Relaxed structures from a DFT study of interstitial In near the interface of amorphous HfO2 on amorphous InGaZn4O7

They can include metastable forms and reference structures, such as a clean host or a free molecule. Learned potentials proposed many of the starting structures, and made any amorphous part.

A periodic cell (Ga11Hf40In12O157Zn44, charge +2, net moment 1 μB), relaxed in HSE06:
264
Lattice="11 0 0 0 11 0 0 0 26.5684" pbc="T T T"
O 4.376 8.582 0.042
O 2.919 6.434 0.577
O 10.947 7.088 0.551
In 1.515 2.479 0.807
O 6.759 8.916 0.876
O 9.692 9.462 0.9
Zn 7.282 7.048 1.046
Zn 0.128 10.774 1
Zn 2.779 8.36 1.238
O 6.126 5.496 1.318
Zn 5.849 1.744 1.422
O 1.281 4.432 1.403
O 1.802 9.934 1.51
In 7.949 10.47 1.53
O 5.121 10.927 1.498
Zn 4.347 5.958 1.868
O 10.851 1.545 1.987
Zn 3.285 0.004 2.168
Zn 10.173 7.915 2.155
O 7.76 1.362 2.291
Zn 5.501 9.142 2.414
O 2.603 1.821 2.464
O 8.827 4.019 2.544
Ga 9.266 2.268 2.7
O 5.373 3.139 2.669
Zn 6.847 4.306 2.68
O 4.181 7.807 2.703
O 8.432 7.142 2.776
Zn 1.471 5.098 3.146
O 3.405 5.402 3.564
O 6.999 9.882 3.55
Zn 0.942 1.781 3.676
O 0.102 6.414 3.664
In 3.698 3.122 3.775
In 9.088 5.519 3.929
O 10.186 9.084 3.969
O 3.927 10.527 4.042
Zn 8.16 8.509 4.238
Ga 3.59 7.123 4.321
Zn 5.745 0.12 4.434
O 1.678 3.469 4.424
O 9.888 1.847 4.472
O 7.11 4.852 4.608
O 2.127 8.305 4.62
Zn 10.06 10.9 4.714
Ga 0.359 7.86 4.788
O 1.201 0.295 5.131
O 4.991 1.978 5.104
Ga 2.658 10.015 5.194
Zn 6.334 3.306 5.468
O 4.83 7.301 5.628
Zn 0.877 4.644 5.824
O 9.856 4.989 5.81
O 7.801 7.517 5.915
Zn 6.318 6.056 5.965
Zn 9.495 3.034 6.067
O 8.924 10.473 6.238
O 6.135 10.761 6.422
O 2.091 5.932 6.509
Ga 1.175 1.431 6.629
O 10.867 7.816 6.569
Zn 4.657 1.149 6.82
O 7.729 2.471 6.771
Zn 6.663 8.88 6.751
O 0.362 3.042 6.92
O 5.28 4.489 6.857
O 3.116 9.584 6.942
Ga 7.702 0.617 7.021
In 9.235 6.509 7.269
Zn 4.049 7.879 7.276
Zn 3.505 4.976 7.354
O 2.804 1.18 7.452
In 10.25 9.567 7.599
O 0.045 0.49 7.754
Zn 1.355 7.125 7.994
O 7.608 5.456 8.053
O 5.817 8.03 8.265
O 5.227 1.985 8.521
In 6.496 3.684 8.458
Ga 2.542 10.457 8.518
Zn 0.598 3.971 8.699
O 10.809 5.809 8.679
O 8.991 8.336 8.706
O 7.674 0.263 8.82
O 1.085 9.166 8.792
O 2.574 4.125 8.946
O 3.199 7.031 8.864
Zn 3.299 2.322 9.22
Ga 0.193 1.065 9.499
Zn 5.742 0.489 9.635
In 6.762 6.558 9.6
O 4.096 10.277 9.663
O 1.969 0.753 9.879
O 10.651 2.73 9.856
Zn 4.534 8.39 9.874
O 5.341 5 10.027
In 7.851 9.485 10.1
O 7.327 3.223 10.449
In 3.314 5.557 10.417
O 10.054 10.965 10.402
Zn 8.214 1.489 10.515
Ga 10.327 6.071 10.453
In 0.121 9.165 10.696
O 8.491 6.22 10.86
O 6.335 8.188 10.87
O 0.641 7.205 11.032
O 4.024 2.183 11.067
O 6.927 0.113 11.192
Zn 5.543 3.437 11.397
In 3.371 0.1 11.595
Zn 8.461 4.371 11.614
O 3.895 7.349 11.58
O 10.485 4.684 11.683
O 9.156 8.956 11.665
Zn 10.763 2.756 11.832
O 1.662 9.862 12.016
O 2.427 4.795 12.155
Zn 2.193 7.974 12.192
O 9.091 1.718 12.355
Zn 2.722 2.792 12.423
Zn 9.457 10.802 12.396
Zn 8.384 7.416 12.573
O 4.798 9.87 12.617
Ga 5.267 8.091 12.654
O 1.026 1.899 12.977
Zn 0.549 5.55 13.111
Zn 6.425 10.911 13.063
O 5.146 4.067 13.216
O 6.622 7.077 13.395
O 3.721 1.003 13.498
O 8.21 4.187 13.534
Zn 3.486 5.034 13.82
O 1.496 7.182 13.756
Zn 1.106 10.943 13.795
O 6.569 1.719 13.878
O 9.664 6.694 13.871
Ga 8.294 2.379 13.96
Zn 6.513 5.145 13.958
O 10.279 10.042 13.96
O 7.241 9.641 14.314
O 2.922 3.212 14.431
Zn 10.807 8.174 14.375
O 10.929 4.295 14.613
O 4.562 8.177 14.608
Zn 4.104 10.32 14.634
Hf 4.805 2.283 14.735
O 2.242 9.758 14.922
Hf 1.097 2.711 15.029
O 9.373 1.58 15.219
Hf 9.28 5.287 15.329
Hf 2.63 7.746 15.436
O 3.076 5.783 15.536
Hf 8.813 10.325 15.469
O 1.006 0.871 15.644
O 7.278 5.925 15.602
Hf 6.577 7.884 15.55
O 4.791 0.715 16.033
O 5.053 3.811 16.079
O 0.698 7.923 16.149
O 8.527 8.345 16.124
O 8.172 3.765 16.181
O 7.586 0.478 16.582
O 10.314 9.968 16.726
O 1.806 3.33 16.824
Hf 1.369 10.272 16.919
O 5.415 6.624 17.001
O 5.899 9.14 16.998
O 9.808 6.009 17.095
Hf 8.75 2.116 17.244
Hf 3.349 4.658 17.22
O 2.976 8.795 17.168
Hf 6.597 4.743 17.372
Hf 10.209 7.972 17.538
Hf 5.867 0.101 17.686
O 10.237 3.51 18.047
O 1.96 0.708 18.124
Hf 4.518 7.951 18.193
O 10.15 1.028 18.319
O 7.246 2.897 18.323
O 2.994 6.283 18.392
Hf 0.894 2.302 18.521
O 4.899 4.32 18.523
O 7.691 5.847 18.725
O 0.543 9.249 18.657
O 8.826 8.663 18.937
O 7.47 0.301 19.04
O 4.747 9.91 18.977
O 5.106 1.519 19.217
O 2.318 3.84 19.184
Hf 9.568 5.116 19.177
O 0.186 6.682 19.209
Hf 9.314 10.626 19.594
O 5.627 7.422 19.842
Hf 4.189 3.259 20.094
Hf 1.794 5.681 20.108
Hf 7.193 2.014 20.331
Hf 7.669 7.674 20.271
O 8.639 3.632 20.384
O 0.603 2.022 20.51
Hf 1.131 8.879 20.484
Hf 4.38 0.011 20.574
O 2.687 7.548 20.732
O 2.42 10.385 20.656
O 10.914 4.659 20.761
O 8.955 1.134 20.868
O 8.952 6.38 20.938
O 10.843 10.37 21.041
O 5.89 3.445 21.112
O 3.346 1.72 21.17
O 3.504 4.932 21.238
O 8.328 9.518 21.283
O 6.159 0.543 21.458
Hf 9.986 2.749 21.574
Hf 4.694 7.377 21.687
Hf 1.583 0.828 21.871
O 4.749 9.437 21.856
O 10.948 7.931 22.041
O 6.727 7.946 22.142
O 1.368 5.86 22.335
Hf 10.173 5.881 22.473
O 7.816 2.535 22.679
O 5.712 5.888 22.676
Hf 6.634 9.998 22.665
O 1.62 3.067 22.871
Hf 9.923 9.862 22.871
O 10.815 1.109 22.984
Hf 6.494 4.063 22.984
O 1.487 9.678 22.988
Hf 2.829 4.514 23.129
O 10.253 3.925 23.222
O 8.241 5.464 23.441
O 3.576 7.384 23.373
Hf 1.535 7.644 23.44
O 4.566 3.451 23.623
O 8.285 10.864 23.556
O 2.468 0.886 23.743
O 8.857 8.239 23.775
Hf 7.109 7.071 24.088
O 5.694 0.606 24.257
Hf 0.421 2.457 24.518
O 10.951 6.701 24.484
O 6.092 8.899 24.463
Hf 7.717 1.478 24.625
O 2.426 5.67 24.771
O 10.733 9.702 24.799
Hf 4.048 1.838 24.853
Zn 9.061 4.142 24.908
O 7.119 3.539 24.97
Hf 1.814 10.401 24.963
O 9.48 2.086 25.155
O 5.609 6.107 25.268
O 2.094 8.387 25.276
Hf 3.904 7.115 25.406
O 2.328 2.929 25.487
Hf 9.847 8.078 25.635
O 10.911 4.114 25.723
O 3.625 0.004 25.788
O 8.196 6.966 25.901
O 0.819 0.882 26.025
Hf 5.531 10.165 26.017
Zn 5.858 4.363 26.246
O 7.244 0.361 26.3
Hf 1.058 5.622 26.338
O 5.011 2.602 26.425

A periodic cell (Ga22Hf80In23O314Zn88, charge +3), relaxed in HSE06:
527
Lattice="11 11 0 -11 11 0 0 0 26.5684" pbc="T T T"
O -6.618 8.603 0.117
O 4.409 8.6 0.096
O -0.041 7.098 0.542
O -0.035 18.081 0.514
O 2.944 6.473 0.624
O 2.953 17.456 0.644
In 1.464 2.494 0.84
In 1.502 13.469 0.846
O -4.221 8.939 0.877
O 6.803 8.945 0.891
O -1.276 9.473 0.87
O -1.27 20.467 0.881
Zn 0.184 10.747 1.034
Zn -3.698 18.07 1.023
Zn 0.175 21.765 1.046
Zn -3.664 7.064 1.074
O -4.831 5.504 1.321
Zn 2.84 8.373 1.327
O -4.846 16.525 1.305
O 1.301 4.457 1.448
Zn -8.16 8.354 1.377
Zn -5.114 12.763 1.406
Zn 5.885 12.772 1.414
In -3.013 10.476 1.532
In 8.002 10.51 1.506
O -5.861 10.952 1.519
O 5.153 10.956 1.49
O 1.293 15.434 1.461
O -9.171 9.921 1.599
O 1.859 9.944 1.585
Zn 4.385 5.989 1.905
Zn 4.419 17.004 1.941
O -0.145 1.559 2.043
O -0.113 12.536 2.013
Zn -0.781 18.9 2.114
Zn -0.818 7.899 2.167
Zn -7.691 11.034 2.19
Zn 3.334 11.045 2.203
O -3.2 12.375 2.297
O 7.812 12.396 2.29
Zn -5.455 9.137 2.439
Zn 5.54 9.181 2.431
O -8.389 12.844 2.475
O 2.637 12.85 2.501
O -5.611 14.211 2.59
O -2.127 15.031 2.558
O -2.112 4.085 2.725
Zn -4.094 4.336 2.71
Ga -1.693 13.279 2.708
O 5.415 14.164 2.651
Zn -4.103 15.345 2.67
O -2.507 18.107 2.732
Ga -1.712 2.325 2.782
O -2.566 7.219 2.762
O -6.76 7.811 2.833
O 4.268 7.811 2.789
Zn 1.445 5.159 3.188
Zn 1.559 16.136 3.189
O 3.419 5.436 3.6
O -3.968 9.928 3.557
O 7.076 9.908 3.553
O 3.494 16.419 3.634
O 0.151 17.453 3.631
Zn 0.977 1.796 3.711
O 0.111 6.498 3.682
Zn 0.991 12.838 3.719
In -7.284 14.196 3.718
In 3.757 14.158 3.788
O -0.748 9.165 3.932
O -0.777 20.112 3.932
O 4.032 10.54 4.049
In -1.831 16.522 3.953
In -1.987 5.692 4.12
Zn 8.212 8.474 4.125
O -7.049 10.595 4.068
Zn -2.81 8.614 4.339
O 1.707 3.498 4.434
Ga 3.668 7.123 4.424
Zn -5.227 11.2 4.38
Zn 5.837 11.17 4.448
O -1.093 1.815 4.542
O -1.039 12.89 4.471
O 1.745 14.519 4.461
Ga 3.681 18.099 4.516
O -3.941 4.87 4.631
O 2.206 8.329 4.647
O -3.812 15.89 4.605
O 2.188 19.326 4.623
Zn -0.867 10.943 4.708
Zn 10.04 10.883 4.72
Ga 0.411 18.902 4.74
Ga 0.4 7.95 4.785
O -5.974 13.087 5.022
O -9.784 11.266 5.145
O 1.304 11.318 5.116
O 5.029 13.01 5.12
Ga -8.294 10.024 5.206
Ga 2.749 10.032 5.191
Zn -4.608 14.361 5.455
Zn 6.316 14.371 5.512
O -2.774 7.202 5.655
O 4.944 7.268 5.716
O -5.979 7.414 5.712
O -1.016 15.979 5.819
O -2.965 18.482 5.84
Zn 0.979 4.683 5.876
O -1.008 4.983 5.861
Zn 1.029 15.654 5.932
Zn -4.519 17.076 6.046
Zn -1.422 3.092 6.089
Zn -4.51 6.154 6.066
Zn -1.452 14.029 6.084
O -2.055 10.545 6.168
O 8.901 10.407 6.282
O 6.261 10.85 6.411
O -5.006 10.864 6.385
O 2.296 17.049 6.361
O 2.181 6.011 6.516
O 0.014 18.865 6.536
Ga 1.204 1.427 6.62
O -0.002 7.96 6.575
Zn 7.21 9.057 6.665
Ga 1.236 12.352 6.672
O -3.251 13.456 6.744
Zn -5.632 8.998 6.766
Zn 4.729 12.128 6.833
Zn -6.327 12.35 6.756
O 7.807 13.546 6.806
O 0.468 3.049 6.935
O -7.769 9.467 6.932
O 3.256 9.633 6.941
O 0.41 13.96 6.926
O -5.65 15.484 6.863
O 5.347 15.55 6.908
Ga -3.349 11.548 6.96
Ga 7.777 11.716 7.098
In -1.598 6.593 7.315
Zn 4.556 8.221 7.333
In -1.6 17.508 7.3
Zn 3.674 5.228 7.431
Zn -0.862 9.6 7.378
O -8.151 12.132 7.379
O 2.888 12.204 7.475
Zn 3.67 16.275 7.49
Zn 2.037 18.643 7.561
In -0.63 20.582 7.583
Zn 1.64 7.434 7.749
O 0.069 0.512 7.751
O 0.321 11.182 7.784
O -3.366 5.558 8.019
O -3.419 16.558 7.961
O 6.343 8.396 8.283
O -4.68 8.367 8.379
In -4.435 14.691 8.443
In 6.561 14.709 8.442
Ga 2.547 10.446 8.533
Ga -8.342 10.496 8.473
O 5.348 12.977 8.493
O -5.783 13.054 8.504
Zn 0.681 3.983 8.705
O -0.232 5.713 8.718
O 3.705 6.969 8.749
Zn 0.627 14.898 8.726
O -0.356 16.571 8.704
O 1.246 20.203 8.729
O -1.652 8.425 8.756
O -3.351 11.293 8.763
O 8.024 11.285 8.835
O -1.741 19.327 8.777
O 2.592 15.158 8.902
O 3.428 17.962 8.906
O 2.653 4.192 8.95
O 1.489 8.95 8.975
Zn -7.661 13.384 9.245
Zn 3.322 13.369 9.159
Ga 0.288 1.041 9.514
Zn -6.362 8.37 9.504
Ga 0.223 11.946 9.478
In -4.254 6.491 9.634
O -6.837 10.258 9.603
Zn -5.274 11.563 9.613
In -4.248 17.56 9.592
O 4.093 10.265 9.695
In -3.332 9.38 9.825
O -8.914 11.8 9.836
O -0.342 13.613 9.806
O -0.238 2.712 9.851
In 7.682 9.438 9.919
Zn 5.496 11.707 9.924
O 2.008 11.788 9.89
Zn 4.426 8.399 9.996
O 5.324 15.946 10.006
O -5.583 15.96 10.063
In -0.149 8.964 10.318
In 3.401 5.543 10.444
O -0.952 10.905 10.362
O -3.637 14.15 10.402
O 7.355 14.213 10.424
Ga -0.72 16.975 10.435
Ga -0.725 5.948 10.459
O 10.261 10.916 10.468
Zn -2.759 12.377 10.452
Zn 8.2 12.447 10.451
In 3.274 16.53 10.453
In 0.049 20.017 10.567
O -2.56 6.151 10.882
O -4.94 8.006 10.881
O 6.203 8.113 10.882
O -2.56 17.173 10.857
O 4.144 13.089 10.972
O 0.596 18.115 11.033
O 0.446 7.172 11.129
O -4.131 11.016 11.103
O 6.865 11.072 11.111
O -6.912 13.129 11.07
Zn -5.402 14.371 11.405
Zn 5.564 14.447 11.373
O -2.099 8.906 11.505
O -2 19.942 11.533
O 3.732 7.342 11.619
In -7.628 11.014 11.56
In 3.201 11.006 11.603
Zn -2.572 15.32 11.617
Zn -2.569 4.322 11.669
O -0.557 4.608 11.729
O -0.576 15.6 11.681
Zn -0.241 2.69 11.815
Zn -0.241 13.671 11.779
O -9.342 9.766 11.924
O 1.478 9.869 11.981
O 2.445 4.731 12.121
Zn 1.977 8.015 12.139
O 2.308 15.596 12.057
O 3.761 17.868 12.117
Zn 2.148 18.932 12.237
Zn -1.588 10.658 12.259
Zn 9.432 10.726 12.286
O -1.922 12.626 12.296
O 9.06 12.668 12.29
Zn -8.254 13.731 12.398
Zn 2.773 13.696 12.402
Zn -2.697 18.43 12.542
Zn -2.669 7.41 12.575
Ga -5.809 7.953 12.617
O -6.285 9.733 12.587
O 4.71 9.835 12.616
Ga 5.15 8.04 12.695
O 1.035 1.852 12.955
Zn -4.632 10.796 12.964
Zn 6.371 10.854 12.991
O 1.023 12.873 12.961
Zn 0.482 5.546 13.119
Zn 0.514 16.476 13.08
O -5.858 15.022 13.202
O 5.139 15.045 13.173
O -4.421 7.039 13.439
O 6.542 7.032 13.391
O 3.694 12.028 13.422
O -7.271 11.926 13.469
O -2.819 15.118 13.535
O -2.82 4.14 13.575
Zn 3.47 16.157 13.614
Zn -9.93 10.885 13.732
Zn 0.985 10.902 13.748
Zn 3.465 4.989 13.801
O 1.451 7.151 13.759
O -4.462 12.633 13.796
O 6.543 12.669 13.803
O 1.391 18.118 13.789
O -1.395 6.664 13.884
O -0.825 9.981 13.886
Ga -2.733 13.293 13.87
Ga 8.269 13.319 13.902
O -1.442 17.675 13.869
O -0.769 20.995 13.88
Zn -4.516 5.106 14.005
Zn -4.5 16.098 13.968
O -3.841 9.605 14.302
O 7.189 9.595 14.252
O 2.929 3.154 14.412
Zn -0.238 8.153 14.355
O 2.948 14.251 14.412
Zn -0.252 19.132 14.362
O -0.084 4.277 14.635
O 4.505 8.146 14.611
Zn -6.917 10.251 14.631
Zn 4.041 10.336 14.615
O -0.087 15.277 14.625
O -6.476 8.201 14.72
Hf -6.194 13.217 14.709
Hf 4.8 13.296 14.682
O -8.812 9.713 14.89
O 2.195 9.743 14.9
Hf 1.094 2.684 15
Hf 1.135 13.719 14.982
O -1.704 12.53 15.183
O 9.333 12.545 15.18
Hf -1.729 16.271 15.349
Hf -1.722 5.273 15.379
Hf 2.575 7.722 15.432
Hf -2.266 10.33 15.399
Hf 8.754 10.329 15.378
O 3.104 16.769 15.446
O 3.059 5.756 15.512
Hf 6.528 7.847 15.527
Hf 2.579 18.716 15.454
O -3.723 5.908 15.634
Hf -4.486 7.856 15.553
O -10.022 11.843 15.591
O 0.978 11.877 15.591
O -3.737 16.898 15.602
O -6.232 11.678 16.03
O 4.755 11.712 15.984
O 5.108 14.796 16.035
O 0.651 7.92 16.146
O -2.517 8.346 16.117
O -5.943 14.767 16.054
O -2.529 19.345 16.098
O -2.806 3.76 16.226
O -2.819 14.765 16.213
O 0.647 18.936 16.168
O 7.529 11.477 16.511
O -0.728 9.99 16.609
O -3.463 11.467 16.567
O -0.75 20.984 16.621
O 1.792 3.306 16.802
O 1.812 14.332 16.806
O 5.841 9.13 16.944
Hf -9.69 10.276 16.883
Hf 1.32 10.296 16.879
O -5.618 6.582 17.018
O 5.398 6.601 16.994
O -5.123 9.107 17.025
Hf 3.372 15.643 17.128
O -1.191 17.027 17.127
Hf 3.35 4.614 17.189
O -1.175 6.03 17.153
O -8.096 8.784 17.199
O 2.914 8.779 17.18
Hf -2.27 13.082 17.221
Hf 8.72 13.071 17.238
Hf -4.408 4.725 17.387
Hf -4.415 15.707 17.37
Hf -0.885 8.041 17.479
Hf -0.893 19.026 17.485
Hf 5.843 11.089 17.644
Hf -5.151 11.073 17.688
O -0.767 14.509 18.045
O -0.773 3.505 18.063
O -9.065 11.707 18.076
O 1.947 11.725 18.07
Hf -6.524 7.93 18.201
Hf 4.485 7.931 18.179
O -0.846 1.026 18.281
O 2.992 6.244 18.346
O -0.855 12.029 18.29
O -3.764 13.86 18.321
O 7.235 13.878 18.329
O 2.969 17.239 18.308
Hf 0.888 2.303 18.515
Hf 0.895 13.317 18.51
O -6.114 15.268 18.512
O 4.874 15.266 18.49
O 0.351 9.395 18.633
O 0.324 20.398 18.646
O -3.326 5.817 18.748
O -3.333 16.8 18.729
O -2.237 8.664 18.921
O 4.763 9.879 18.949
O -2.265 19.666 18.902
O -6.269 9.878 18.978
O -3.517 11.277 19.026
O 7.503 11.312 18.966
O 2.325 3.812 19.178
Hf -1.459 5.093 19.198
O -5.913 12.483 19.217
O 5.083 12.485 19.188
O 2.31 14.807 19.199
Hf -1.466 16.086 19.186
O 0.309 6.87 19.34
O 0.294 17.865 19.313
Hf -1.647 10.607 19.569
Hf 9.354 10.601 19.557
O -5.367 7.418 19.835
O 5.628 7.419 19.826
Hf 1.84 5.68 20.095
Hf -6.818 14.219 20.097
Hf 4.174 14.224 20.078
Hf 1.836 16.678 20.075
Hf -3.34 7.682 20.291
Hf 7.655 7.68 20.283
Hf -3.804 12.972 20.322
Hf 7.194 12.98 20.308
O -2.364 3.627 20.382
Hf 1.063 8.76 20.375
O -2.357 14.615 20.372
Hf 1.066 19.767 20.373
O 0.619 1.999 20.514
O 2.393 10.303 20.545
Hf 4.349 10.963 20.536
O 0.621 12.992 20.51
O -8.612 10.31 20.565
Hf -6.654 10.963 20.566
O 2.749 18.564 20.62
O -0.063 4.668 20.726
O 2.739 7.559 20.653
O -0.065 15.67 20.715
O 8.972 12.114 20.83
O -2.019 6.394 20.925
O -2.026 12.108 20.852
O -2.025 17.391 20.911
O -0.132 10.326 21.046
O -0.134 21.336 21.042
O -5.11 14.404 21.106
O 5.883 14.402 21.098
O 3.553 4.968 21.193
O -7.68 12.663 21.177
O 3.324 12.657 21.16
O 3.561 15.984 21.176
O -2.658 9.502 21.287
O 8.342 9.507 21.268
O -4.852 11.507 21.438
O 6.153 11.505 21.406
Hf -1.004 2.723 21.568
Hf -0.995 13.72 21.566
Hf -6.313 7.372 21.668
Hf 4.684 7.376 21.664
Hf -9.432 11.714 21.829
Hf 1.577 11.704 21.82
O -6.296 9.429 21.893
O 4.709 9.434 21.872
O -0.05 18.972 22.048
O -0.055 7.971 22.068
O 6.706 7.973 22.143
O -4.295 7.966 22.155
O 1.393 5.923 22.314
O 1.397 16.928 22.296
Hf -0.783 16.876 22.442
Hf -0.786 5.879 22.457
O 5.735 5.878 22.643
O -5.273 5.873 22.654
Hf -4.416 10.019 22.71
Hf 6.587 10.025 22.691
O -3.164 13.516 22.663
O 7.841 13.514 22.655
Hf -1.13 9.845 22.837
Hf -1.122 20.85 22.83
O -0.171 1.14 22.939
O -0.157 12.142 22.937
O 1.715 3.233 22.957
O -9.389 9.71 22.988
O 1.636 9.709 22.979
O 1.73 14.253 22.97
Hf -4.468 15.056 22.962
Hf 6.532 15.057 22.954
Hf 2.936 4.654 23.134
Hf 2.953 15.675 23.124
O -0.712 3.927 23.194
O -0.707 14.929 23.184
O -2.737 5.473 23.419
O 3.56 7.276 23.353
O -2.735 16.468 23.412
O 3.554 18.261 23.352
Hf 1.53 18.696 23.442
Hf 1.529 7.698 23.45
O 8.273 10.863 23.544
O -2.729 10.861 23.562
O -6.391 14.471 23.631
O 4.614 14.473 23.624
O -2.173 8.252 23.785
O -8.643 11.979 23.769
O 2.368 11.988 23.758
O -2.163 19.245 23.762
Hf -3.895 7.058 24.089
Hf -3.892 18.059 24.064
O -5.289 11.577 24.235
O 5.718 11.584 24.219
O -0.039 17.701 24.45
Hf 0.521 2.458 24.483
O -0.038 6.701 24.476
O -4.961 8.871 24.492
O 6.055 8.877 24.477
Hf 0.532 13.458 24.481
Hf -3.251 12.492 24.636
Hf 7.752 12.496 24.618
O -0.212 9.642 24.718
O -0.23 20.657 24.727
O 2.46 5.666 24.846
Hf -6.954 12.868 24.846
Hf 4.052 12.877 24.839
Zn -1.878 4.129 24.884
O 7.167 14.558 24.946
Zn -1.873 15.123 24.874
O 2.463 16.661 24.852
Hf -9.174 10.421 24.966
Hf 1.837 10.424 24.953
O -3.83 14.558 24.954
O -1.469 2.083 25.099
O -1.466 13.081 25.095
O -5.404 6.113 25.265
O 5.605 6.109 25.25
O 2.151 8.411 25.269
O 2.142 19.407 25.264
Hf -7.096 7.149 25.45
Hf 3.913 7.148 25.433
O 2.376 2.89 25.584
Hf -1.148 8.075 25.628
O 2.386 13.89 25.593
Hf -1.141 19.063 25.599
O -0.031 4.091 25.732
O 3.656 11.008 25.734
O -0.027 15.091 25.721
O -7.357 11.008 25.751
O -2.799 6.961 25.896
O -2.797 17.966 25.878
Hf -5.458 10.171 26.038
Hf 5.551 10.178 26.018
O 0.827 11.853 26.041
O 0.815 0.856 26.057
Zn -5.11 15.378 26.23
Zn 5.898 15.382 26.239
O -3.742 11.381 26.31
O 7.27 11.376 26.287
Hf 1.082 5.621 26.373
O -5.914 13.59 26.376
O 5.09 13.591 26.379
Hf 1.098 16.595 26.383
